- ZnNiF6 in P312: r2SCAN+U cell volume per atom 11 Å^3/atom
- RbB2F7 in Pc: DFT (r2SCAN) optical dielectric constant 1.79
- PbO in P213: DFT (r2SCAN) heat of formation -1.2 eV atom⁻¹; vs lab value: PbO (phase not stated): formation enthalpy -217.32 kJ/mol (298.15 K)
- arsenopyrite-type RuSbTe: hybrid DFT (HSE06) calculated band-gap energy 1.5 eV; vs lab value: band gap 0.5 eV